Calculated properties

Formula, Space group, Case, Functional, Remark, Surface energy γ [J/m²], experiment
LiNbO3-type ZnGeO3(11-20) surface, R3c, film thickness 5.1 Å, PET-OMat-S+D3(BJ) (machine-learned potential), -, 1.22, -
tetragonal AlNO4(100) surface, I-4, film thickness 4.6 Å, r2SCAN+rVV10, doubtful: it includes the strain energy of another functional's geometry, -0.50, -
ThSi2-type BaGe2(110) surface, I4_1/amd, film thickness 6.7 Å, PBEsol, -, 0.59, -
chalcopyrite CuAlS2(110) surface, -, film thickness 7.5 Å, PET-MAD-S 1.6+D3(BJ) (machine-learned potential), -, 0.79, -
Cr2AsSb, P-6m2, "(11-20) surface, 3.8 Å film", MACE-MPA-0 (machine-learned potential), -, 0.72, -
trigonal ordered Mg0.5Zn0.5O(11-20) surface, P3m1, film thickness 9.8 Å, optB86b-vdW, doubtful: it includes the strain energy of another functional's geometry, 1.40, -
Pb2SSe, C2/m, "(010) surface, 8.4 Å film", LDA, -, 0.45, -
GeSiO4, P21/c, "(010) surface, 10.9 Å film", rigid-ion Morse (force field), -, 1.88, -
monoclinic CdSe2O5(001) surface, C2/c, film thickness 10.4 Å, PBEsol, -, 0.21, -
rhombohedral ordered Mg0.5Cd0.5S(11-20) surface, R3m, film thickness 6.1 Å, vdW-DF, doubtful: it includes the strain energy of another functional's geometry, 0.63, -
orthorhombic NiSi(100) surface, Pmmn, film thickness 7.4 Å, PBEsol, -, 1.82, -
trigonal Li2HfF6(10-10) surface, P-31m, film thickness 8.6 Å, PBE, doubtful: it includes the strain energy of another functional's geometry, 0.31, -
monoclinic PtGeO3(010) surface, Cc, film thickness 17.6 Å, RPBE, doubtful: it includes the strain energy of another functional's geometry, 0.97, -
InGaSbAs, R3m, "(11-20) surface, 8.6 Å film", PBEsol, -, 0.53, -
B1 NaF(001) surface, -, film thickness 9.3 Å, SCAN, doubtful: it includes the strain energy of another functional's geometry, 0.40, -
orthorhombic Pt5NiGe3Si(010) surface, Amm2, film thickness 3.5 Å, PBEsol, -, 1.04, -
hexagonal Mg3Au(0001) surface, P6_3/mmc, film thickness 8.5 Å, EAM (force field), -, 0.34, -
baddeleyite-type NbNO(001) surface, P2_1/c, film thickness 10.2 Å, PBE, doubtful: it includes the strain energy of another functional's geometry, 1.23, -
antifluorite Ca2Si(111) surface, -, film thickness 8.3 Å, r2SCAN+D3(BJ), doubtful: it includes the strain energy of another functional's geometry, 0.64, -
monoclinic Ti2CoCu(010) surface, P2_1/m, film thickness 9.0 Å, PBEsol, doubtful: it includes the strain energy of another functional's geometry, 2.52, -
full-Heusler MnNi2Sb(110) surface, -, film thickness 6.3 Å, PBE, doubtful: it includes the strain energy of another functional's geometry, 0.93, -
K2NaCl3, I4/mmm, "(110) surface, 12.4 Å film", LDA, doubtful: it includes the strain energy of another functional's geometry, 0.18, -
hexagonal HfMoN2(11-20) surface, P-6m2, film thickness 5.9 Å, PBE, -, 2.10, -
zincblende AlP(110) surface, F-43m, film thickness 11.6 Å, PET-OMAD-S (machine-learned potential), -, 1.02, -
orthorhombic HfPtSi(010) surface, Pnma, film thickness 5.8 Å, PBE, doubtful: it includes the strain energy of another functional's geometry, 2.29, -
cubic Cu3Ni(111) surface, Pm-3m, film thickness 4.1 Å, WC, doubtful: it includes the strain energy of another functional's geometry, 1.78, -
rhombohedral InGaZnO4(11-20) surface, R3m, film thickness 4.9 Å, r2SCAN+D3(BJ), "doubtful: the cells may differ in a second way, such as a distortion that only some of them made, so their differences needn't come from the stated change", 1.53, -
rhombohedral Fe2O3(0001) surface, R-3c, film thickness 8.9 Å, LDA, doubtful: it includes the strain energy of another functional's geometry, 2.13, "Fe2O3 (haematite, R-3c): mean surface energy = 1.357 J/m² (surface free energy in vacuo)"
alpha-LiBi(110) surface, -, film thickness 14.2 Å, optB86b-vdW, doubtful: it includes the strain energy of another functional's geometry, 0.55, -
orthorhombic Hg3Se2Te(010) surface, Imm2, film thickness 13.6 Å, PBE+D3(BJ), doubtful: it includes the strain energy of another functional's geometry, 0.36, -
tetragonal MgTaNbO6(100) surface, P-42_1m, film thickness 9.5 Å, PBEsol, -, 1.08, -
rhombohedral ordered Cd0.5Zn0.5S(11-20) surface, R3m, film thickness 5.9 Å, LDA, -, 0.54, -